First-principles data

At the r2SCAN+DMFT at 600 K level, Ru2BiO6 in P-31m (double counting: following, kelvin: 600) shows a magnetic-ion character at the poorer band edge in DMFT, set to 0 if gapless or if a wide band determines the gap of 0.00 %.
According to the study of adsorption in the RPA (on RPBE's orbitals and structures), the (0 1 1) face of Ta2ZrC2 in Immm has an energy of on-top CO relative to the most favourable alternative site in the random-phase approximation of 0.57 eV.
At the HSE06 level, argyrodite Ag8GeS6 shows a calculated electronic band gap of 1.53 eV. Experiment gives it a band gap of 1.39 eV (single crystal, photocurrent quantum yield spectra).
At the HSE06 level, TlLiHPO3 in C2 shows a calculated electronic band gap of 5.14 eV.